Computed values

At the HSE06+D3 level, TiSe2Cl2 in P-1, no. 2 shows a calculated bandgap of 1.8 eV.
At the r2SCAN meta-GGA level, Cu2AlTlSe4 in I-4 shows a formation energy from the elements of -0.5 eV/atom.
According to HSE06 hybrid DFT, LaPdGe2Si in I4mm has a volume of 19 A^3/atom.
According to TASK, Ga3Al3P4Bi2 in Pmm2, no. 25 has a hole effective mass (harmonic mean over directions) of 0.228 m₀.
At the r2SCAN meta-GGA level, Hf2Ta2CN3 in P4mm (on the lattice of Hf2Zr2CN3) shows a mean nearest-neighbour (NN) spacing of 2.229 Å and an avg. NN distance at the Ta site (6 neighbors) of 2.295 Å.
Measurements on WSe2 (P63/mmc) find a formation enthalpy of -185.3 kJ/mol (298 K). At the r2SCAN+D3(BJ) level, 3R-WSe2 in R3m shows a formation energy from the elements of -0.6 eV/atom.
According to DFT (PBEsol), Cu3O in P6322, no. 182 (on the lattice of Cu3N) has a minimum optical phonon frequency ω_min at the Γ point (imaginary modes negative) of 61.44 cm⁻¹.
According to HSE06 hybrid DFT, LaLuAg2Cu2Zn6 in Imm2, no. 44 (-0.8% biaxial strain in the (010) plane) has a near-Fermi-level density of states (DOS, window half-width ≈ 0.4 eV) of 0.386 states/eV per atom, an E(ε) − E(0) of 1.147 meV atom⁻¹ and a mean in-plane stress σ∥ (positive = tensile) of -1.285 GPa.
According to rVV10, ordered VS1.5Te0.5 in P3m1, no. 156 has a c13 of 17.36 GPa, a c33 of 50.55 GPa, a c44 of 7.27 GPa, a max. atomic spin moment ms of 1.078 μB and a Poisson's ratio (Hill) of 0.298.
At the r2SCAN meta-GGA level, VWRhAu in Pmmm, no. 47 shows a minimum optical phonon frequency ω_min at the Γ point (imaginary modes negative) of 73.57 cm⁻¹.
At the PET-MAD-S 1.6 (machine-learned potential) level, InGa3N2As2 in R3m, no. 160 shows a c44 of 35.86 GPa, a Poisson's ratio (Hill) of 0.328, a Vickers hardness (empirical model) of 5.157 GPa, a vL (polycrystal) of 4.772 km/s, a vt (polycrystal) of 2.415 km/s and a Debye temperature from elastic constants of 308.8 K.
At the DFT (PBEsol) level, YRu2P2 in I4/mmm, no. 139 shows a phonon-limited basal-plane resistivity at 300 K of 25.59 μΩ-cm, a c-axis resistivity due to electron-phonon scattering at 300 K of 10.97 μΩ-cm, a λep of 0.323 and an electron mean free path at 300 K of 9.680 nm.
According to DFT (PBEsol), half-Heusler LiMgBi in F-43m, no. 216 has a volume of 26 A^3/atom.
At the r2SCAN+D3(BJ) level, BaZnOTe in P63mc shows a minimum optical phonon frequency ω_min at the Γ point (imaginary modes negative) of 41.57 cm⁻¹, an average high-frequency dielectric constant of 5.525, a long-wavelength refractive index n∞ averaged over polarisation directions of 2.350 and a birefringence (ne − no) of -0.309.
According to r2SCAN+D3(BJ)-ATM+SOC, K3Ag3BiP in R3m, no. 160 has an average electron effective mass of 0.27 m₀.
At the r2SCAN meta-GGA level, Cu5Sn in C2/m, no. 12 (on the lattice of Pt5Sn) shows a minimum optical phonon frequency ω_min at the Γ point (imaginary modes negative) of 13.05 cm⁻¹.
At the HSE06 hybrid DFT level, KAg2VO4 in I-42m, no. 121 shows a calculated min. direct gap of 3.131 eV.
According to TPSSh, InAsO4 in Cmmm, no. 65 has a calculated bandgap of 1.2 eV.
At the r2SCAN meta-GGA level, Ca2In2I3Cl3 in Cm shows a formation energy from the elements of -1.7 eV/atom.
At the HSE06 hybrid DFT level, BiGa2Al3As6 in P3m1 (on the lattice of InGa2Al3As6) shows a calculated bandgap of 0.6 eV.
According to DFT (PBEsol), RbTlSb2S4 in C2 has a formation energy from the elements of -0.5 eV/atom.
According to HISS, TaCuNi in P63/mmc, no. 194 has a volume of 13 A^3/atom.
According to SevenNet-l3i5 (machine-learned potential), BaSrLa4Zn2O10 in I422, no. 97 has a formation energy from the elements of -2.8 eV/atom.
At the DFT (PBEsol) level, Rb2SeCl4I2 in I4/mmm shows a static k value of 12.
According to PET-OMAD-S (machine-learned potential), NaBrF2 in P63/mmc (at 16 GPa) has a volume of 13 A^3/atom.
According to HLE16, Ag4IClBr2 in I-4, no. 82 has an average high-frequency dielectric constant of 2.999 and a long-wavelength refractive index n∞ averaged over polarisation directions of 1.732.
At the DFT (PBEsol) level, Sc2Se3 in Pnma (+1.5% biaxial strain in the (001) plane) shows an E(ε) − E(0) of 4.068 meV atom⁻¹ and a mean in-plane stress σ∥ (positive = tensile) of 2.098 GPa.
According to r2SCAN+D3(BJ), Mg2ZnO3 in Immm (remark: without LO-TO splitting) has a maximum zone-center phonon frequency (no LO-TO splitting) of 514 cm⁻¹.
At the HSE06 hybrid DFT level, NbPd2 in I4/mmm, no. 139 shows a near-Fermi-level density of states (DOS, window half-width ≈ 0.2 eV) of 0.389 states/eV per atom and a mean carrier speed at the Fermi energy of 5.235 10⁵ m/s.
According to DFT (PBEsol), WCu3 in P63/mmc, no. 194 has a formation energy from the elements of 0.4 eV/atom.
According to HSE06 hybrid DFT, ordered GaAs0.2Sb0.8 in Cm, no. 8 has a volume of 28 A^3/atom.
At the MACE-MPA-0 (machine-learned potential) level, Y2AuO2 in I4/mmm, no. 139 shows a volume of 19 A^3/atom.